Simulation summary

AlIrI2Br4 (space group P-1) by r2SCAN+rVV10 → volume 33.0 Å³ per atom
MoN8Ti7 (space group P63/mmc, hexagonal) by r2SCAN meta-GGA → volume 9.5 Å³ per atom